MgP4 in P21/c, at 5 GPa | vdW-DF3-opt2 | theoretical smallest direct gap 0.477 eV
Be3Hg5S6Se2 in P3m1 | AK13 | theoretical smallest direct gap 0.412 eV